## trigonal TiSn2S2Se4 (P-3m1)
DFT-HSE06 results
theoretical VBM–CBM gap: 0.8 eV

## orthorhombic LuCdNO (Pmma)
DFT-r2SCAN results
mean atomic volume: 15 Å³ per atom

## orthorhombic Ru3W5 (Cmmm)
SCAN+rVV10 results
mean atomic volume: 15 Å³ per atom

## orthorhombic ordered Zn0.5Cd0.25Hg0.25S0.75Se0.25 (Amm2), biaxial ε_∥ = +1.5%, (100) plane
DFT-r2SCAN results
elastic strain energy: 3.649 meV per atom
average in-plane stress (tensile positive): 1.668 GPa